| Crystal | Case | Theory | Remark | Mean lateral stress (at the highest normal stress, tension positive) [GPa] | Shear stress on the boundary plane (at the highest normal stress) [GPa] |
|---|---|---|---|---|---|
| Ni solute occupying a host-atom site in the Σ5 (310)/[001] symmetric tilt GB of fcc Cu | GB coverage: 1 Ni/(0.20 nm²), loading: tension along the GB normal, T: 0 K, lateral lattice: fixed, bicrystal: 40 sites, min. width: 3.6 Å, GB spacing: 12 Å | DFT (r2SCAN) | the boundary hardly binds this guest, so it's unlikely to reach this coverage | 11.8 | 0.0 |
| (103)[010] symmetric tilt grain boundary in C11b MoSi2 | normal tensile loading at 0 K, zero lateral strain, bicrystal of 36 sites, 3.2 Å minimum width, 12 Å GB spacing, cutoff 450 eV | DFT (r2SCAN) | - | 8.3 | 0.0 |